Computed values

Within phonons alone in PBEsol, at 300 K, SnInNi3Se2 (R-3m, no. 166) is found to have an electron mean free path at room temperature of 4.9 nm.